fluorinated monoclinic ZrO2(-111), with 18.0 F per nm², etch step *ZrF4 + HF(g) → *ZrF4-F + H (on 1 O) (HF splitting its H-F bond), at a site with one Zr that starts bonded to O at 1.97, O at 1.99, O at 2.24, F at 2.02, F at 2.07, F at 2.16 and F at 2.36 Å, 1.33 nm² cell
functional: HSE06-D3(BJ)//r2SCAN+rVV10
remark: not checked against measurements; the surface is metastable, as it has a lower form
activation energy from the adsorbed state: 1.22 eV
E$_{TS}$ (relative to separated reactants): 0.55 eV

clean Si(001)-2×1, reaction SiH3CH3(g) → SiH2CH3* + H* (dissociative adsorption) at the two atoms of one dimer (bare Ge and bare Ge), 2.36 nm² cell
functional: r2SCAN+rVV10
remark: this method missed its lab check on barriers
activation energy from the adsorbed state: 0.55 eV
TS energy vs. separated reactants: 0.03 eV
reverse activation barrier E$_a$(rev): 1.75 eV

Ru(0001), with a full layer of H in fcc hollows, reaction Ru(EtCp)2 → Ru(EtCp)* + EtCp* (Ru(EtCp)2 = bis(ethylcyclopentadienyl)ruthenium), 1.01 nm² cell
functional: optB88-vdW//r2SCAN+rVV10
remark: r2SCAN+rVV10 missed its lab check on barriers; crowded by its periodic images; the saddle may be that of another motion
activation barrier from the adsorbed state: 1.98 eV
apparent activation energy relative to the separated reactants: 0.88 eV

clean Si(001)-(2×1) with a top layer of Ge, reaction Bi (second layer) + Ge (top layer) → Bi (top layer) + Ge (second layer) (direct exchange between the top two layers; the two bonded atoms swap places directly, with no adatom or vacancy to help), 2.36 nm² cell
functional: r2SCAN+rVV10
remark: not checked against measurements
E$_a$: 0.67 eV
reverse activation barrier E$_a$(rev): 1.83 eV